r2SCAN ΔSCF gives the nitrogen–vacancy complex (N_P–V_P) in zincblende gallium monophosphide in F-43m (charge +1, atom: P with 4 Ga at 2.34 to 2.40 Å, 3.8 Å from the defect) (remark: such values missed their lab check, which had only other elements; one k-point can split like atoms by about 0.3 eV) a P 2p XPS chemical shift relative to the defect-free host of 0.48 eV, an initial-state component of the phosphorus 2p XPS chemical shift, referenced to the defect-free host of 0.52 eV and a final-state contribution to the P 2p core-level shift relative to the perfect crystal of -0.04 eV.
PBE0-D3(BJ)//ωB97X-D3(BJ) predicts that the abstraction Al(CH3)2Cl(g) + GeH3(g) → Al(CH3)2(g) + GeH3Cl(g) has an enthalpy of reaction at 298 K of 97.9 kJ/mol.